DFT results

Task: estimate the HSE result for IrLiRb2I6 (P-3m1, #164).
Answer: calculated E_g (direct) 2.59 eV

Task: estimate the r²SCAN result for CdCs2O2 (I4/mmm, #139).
Answer: cell volume per atom 28 Å³ per atom

Task: estimate the r²SCAN result for Pt2YSi (Cmcm, #63).
Answer: crystallographic density D_x 11.38 g/cc, cohesive energy E_c 6.25 eV/atom and DOS(E_F) 0.64 per eV per atom

Q: What does r²SCAN give for NaLi(N3)2 (C2/m) (no spin)?
A: The calculated band gap is 4.3 eV.

Task: estimate the r²SCAN result for NiTaRbAs2 (I-4m2, #119).
Answer: net spin moment 0.0 μB/atom

Q: What does a test of r2SCAN+U's magnetic order (no splitting calculated) give for TiMnF6 (R-3, #148)?
A: The HSE06-calculated average altermagnetic (AM) splitting of opposite-spin bands is 0.000 eV.

Task: estimate the GGA-PBE result for LaZn3 (Cmcm).
Answer: bulk modulus B_0 61 GPa

Task: estimate the r²SCAN result for Al2Sr2O5 (Ima2, #46).
Answer: bulk modulus B_0 140 GPa